Calculated properties

## Ga12La4Rh (Im-3m)
r2SCAN results
Bader partial charge averaged over La sites: 1.30 e
Bader partial charge averaged over Rh sites: -0.85 e
Bader partial charge averaged over Ga sites: -0.36 e

## Nb3Te4 (C2/m)
r2SCAN results
Bader partial charge averaged over Nb sites: 1.05 e
Bader partial charge averaged over Te sites: -0.79 e

## K2NaPmBr6 (P21/c)
r2SCAN+rVV10 results
Bader partial charge averaged over K sites: 0.86 e
Bader partial charge averaged over Na sites: 0.88 e
Bader partial charge averaged over Pm sites: 2.04 e
Bader partial charge averaged over Br sites: -0.77 e

## Al2Y3 (I4/mcm)
r2SCAN results
Bader partial charge averaged over Y sites: 1.39 e
Bader partial charge averaged over Al sites: -2.08 e

## C18H18Eu2N2O22 (P-1)
r2SCAN+rVV10 results
Bader partial charge averaged over N sites: -1.38 e
Bader partial charge averaged over H sites: 0.47 e
Bader partial charge averaged over Eu sites: 2.24 e
Bader partial charge averaged over C sites: 0.97 e
Bader partial charge averaged over O sites: -1.26 e

## GeLaPt (I4_1md)
r2SCAN results
Bader partial charge averaged over La sites: 1.66 e
Bader partial charge averaged over Pt sites: -1.33 e
Bader partial charge averaged over Ge sites: -0.33 e

## HfMnPt6 (P4/mmm)
r2SCAN results
Bader partial charge averaged over Hf sites: 2.00 e
Bader partial charge averaged over Mn sites: 1.11 e
Bader partial charge averaged over Pt sites: -0.52 e

## Au2GaSr2 (C2/m)
r2SCAN results
Bader partial charge averaged over Sr sites: 1.36 e
Bader partial charge averaged over Au sites: -1.36 e
Bader partial charge averaged over Ga sites: -0.01 e

## B4Ba3H12O3 (Cmc2_1)
r2SCAN results
Bader partial charge averaged over Ba sites: 1.63 e
Bader partial charge averaged over H sites: -0.66 e
Bader partial charge averaged over B sites: 1.94 e
Bader partial charge averaged over O sites: -1.59 e

## Br5Cs2Sb (I4mm)
r2SCAN+rVV10 results
Bader partial charge averaged over Cs sites: 0.85 e
Bader partial charge averaged over Sb sites: 1.36 e
Bader partial charge averaged over Br sites: -0.61 e

## ZnSe (R3m)
r2SCAN results
Bader partial charge averaged over Zn sites: 0.83 e
Bader partial charge averaged over Se sites: -0.83 e

## Ba2CrNpO6 (Fm-3m)
r2SCAN+U results
Bader partial charge averaged over Ba sites: 1.58 e
Bader partial charge averaged over Cr sites: 1.88 e
Bader partial charge averaged over Np sites: 2.61 e
Bader partial charge averaged over O sites: -1.28 e